Simulation summary

formula & symmetry & system & functional & computed smallest direct gap [eV] \\
\hline
PbB2Se4 & I422 & (100) surface, 3.7 Å film & HSE06 hybrid DFT & 1.423 \\
LiSnBr$_{3}$(11$\bar{2}$0) & #161 & 3.6 Å thick film & HSE06 hybrid DFT & 4.322 \\